Computed values

With TASK, we obtain for ZrNH in No. 62 a calculated min. direct gap minus E_g (TASK mGGA) of 0.00 eV.
Calculations on trifluoramine oxide in No. 205 with r²SCAN yield a volume per atom of 13.9 Å³ per atom.
With r²SCAN+rVV10, we obtain for ordered Mg0.25Zn0.75Se in No. 121 a volume per atom of 23.3 Å³ per atom.
Calculations on Li5MgHf18N24 in No. 8 with r²SCAN yield a minimum ħω_p over polarizations of 3.27 eV, a second-largest principal plasma energy ħω_p as a fraction of the largest of 0.77, a flat-surface solar absorptance of 53 %, a visible light transmittance of a film 10 nm thick of 82 %, a quasi-static Q_LSPR (−ε_1/ε_2) at 633 nm of 0.10 and a reflectivity at 633 nm of 27 %.
With r²SCAN+rVV10, we obtain for Ba2GeTe in No. 63 a ρ of 5.12 g/cc, a formation energy ΔE_cp relative to the most competing phases of 64 meV atom⁻¹, a cohesive energy of 4.12 eV atom⁻¹ and a N(E_F) of 0.11 per eV per atom.
With r²SCAN, we obtain for Li16Cu32GaGe3Si12 in No. 229 a rigidity modulus of 57 GPa and a modulus of elasticity in tension of 147 GPa.
With PBEsol, we obtain for LiZr3TaN6 in C2 a ρ of 6.77 g/cc and a formation energy ΔE_cp relative to the most competing phases of 30 meV atom⁻¹.
Calculations on W6O15N in Pm (wavelength: 555, thickness: 200) with PBEsol, from the optical spectrum yield a Drude plasma frequency of 3.52 eV.
Calculations on Ta2Zn3Al14Si in No. 12 with r²SCAN yield an enthalpy of formation of -0.03 eV atom⁻¹.
Calculations on ScIr3B4 in No. 176 with r²SCAN yield a magnetization M of 0.00 μ_B/atom.
Calculations on thorium nitride fluoride in No. 166 with r²SCAN, Reuss's bound at 300 K yield a bulk modulus (Reuss bound) at 300 K calculated with r²SCAN of 138.0 GPa.
Calculations on CaYInTe3 in P3m1 with r²SCAN yield a magnetization M of 0.00 μ_B/atom.
With HSE06, we obtain for rock-salt BaO in Fm-3m a calculated minimum vertical gap between the valence and conduction bands of 3.32 eV and a calculated band gap including spin-orbit coupling of 3.28 eV. Experiment gives it a smallest direct gap of 3.98 eV (NaCl type, single crystal, 2 K, direct gap at X point) and a band gap of 4.2 eV (single crystal).
Calculations on K4SnSi7As12 in No. 15 with r²SCAN yield a volume per atom of 26.1 Å³ per atom.
Calculations on CdBe4Te5 in No. 160 (temperature: 300) with Boltzmann equation in PET-MAD, on a structure that the potential relaxed and DFT didn't yield a proportion of lattice thermal conductivity due to interband phonon tunnelling at 300 K (Boltzmann transport, machine-learned interatomic potential) of 0.78 %, a 4ph share of the total scattering rate of heat-carrying phonons at 300 K (phonon BTE with an ML potential) of 9.6 %, a cutoff MFP giving half of the total lattice thermal conductivity at 300 K by the BTE with a machine-learned force field of 65.5 nm, a lattice thermal conductivity along the a axis at 300 K from the Boltzmann transport equation with a machine learning interatomic potential of 16.42 W m-1 K-1, a κ_lat along the b axis at 300 K from the phonon Boltzmann equation with a machine-learned potential of 16.42 W m-1 K-1 and a c-axis κ_lat at 300 K from Boltzmann transport with a machine-learned force field of 5.78 W m-1 K-1.
With Boltzmann equation in PET-MAD, on a structure that the potential relaxed and DFT didn't, we obtain for CaFe3PtSb12 in No. 148 (temperature: 300) a mean lattice thermal conductivity κ_L at 300 K (BTE, machine learning potential) of 4.17 W m-1 K-1, a largest eigenvalue of the κ_l tensor at 300 K (MLIP + BTE) of 4.51 W m-1 K-1, a phonon thermal conductivity κ_ph in the direction where it is lowest, from the Boltzmann equation with an ML potential at 300 K of 4.00 W m-1 K-1, a κ_ph anisotropy ratio (max/min, 300 K, MLFF + BTE) of 1.13, a directionally averaged lattice thermal conductivity κ_L of the isotopically pure crystal at 300 K from the phonon BTE with an ML potential of 4.19 W m-1 K-1 and an average phonon broadening relative to mode frequency at 300 K from the BTE with a machine-learning force field of 0.96 %.
With rev-vdW-DF2, we obtain for Ge2As2Te5 in P3m1 an enthalpy of formation of -0.05 eV atom⁻¹.
Calculations on Sc2In2Te3Se in No. 166 with Meep, on r²SCAN yield a wire-grid polarisation extinction ratio for 365 nm light of 42.2 dB and a wire-grid polarizer transmittance at 365 nm of 62 %.
Calculations on (NF3)(CF4) in No. 11 with BSE on r²SCAN yield a linear dichroism in N K-edge XAS of 16.63 Mb and a redshift of the first nitrogen K-edge peak from the conduction band onset by the Bethe-Salpeter equation of 9.3 eV.
With r²SCAN+U with independent particles and r²SCAN+U's gap, at long wavelengths, we obtain for MnFe2TiO6 in No. 146 a long-wavelength birefringence in the independent-particle approximation of 0.109 and a n(0) (IPA) of 2.65.
With strained cells' stresses (r²SCAN+U), we obtain for BaCu2O2 in No. 141 (temperature: 300, bands: hse06, carriers: holes, doping: 19) a longitudinal modulus M passed to AMSET of 107 GPa.
Calculations on LiMg8Cu8Sn4Ge4 in F-43m with r²SCAN+rVV10 yield a magnetization M of 0.00 μ_B/atom.
With r²SCAN, we obtain for Tl2PdSe2 in No. 55 (temperature: 300) (remark: without scattering by electrons) a largest principal value of the r2SCAN BTE lattice thermal conductivity tensor at 300 K of 1.00 W m-1 K-1, a r2SCAN-BTE orientationally averaged lattice thermal conductivity at 300 K in the isotopically pure limit of 0.56 W m-1 K-1, a phononic thermal conductivity κ_ph parallel to the crystallographic a axis at 300 K from the BTE at the r2SCAN level of 0.33 W m-1 K-1, a κ_L along b at 300 K (r2SCAN, phonon BTE) of 0.31 W m-1 K-1 and a r2SCAN BTE lattice thermal conductivity along c at 300 K of 1.00 W m-1 K-1.
With r²SCAN+U, we obtain for AlMoO3 in No. 194 an enthalpy of formation of -2.65 eV atom⁻¹.